Calculated properties

NaLaTi2O6 (space group R3) by r²SCAN → volume 11.6 Å3/atom